DFT results

With DFT (r2SCAN), we obtain for amorphous Al38Ba33Si15Ca14 oxide (remark: a learned potential made the glass) an ε(0) of 10.8.
With DFT (r2SCAN), we obtain for amorphous Ge30Ga25Te45 (remark: a learned potential made the glass) an ε(0) of 20.1.
Calculations on amorphous Zn0.62Sn0.33W0.05O1.43 with r2SCAN with HSE06's shift (remark: a learned potential made the glass) yield a n at 633 nm of 2.064.
Calculations on amorphous Si47La39Al14 oxide with DFT (r2SCAN) (remark: a learned potential made the glass) yield an ε(0) of 11.9.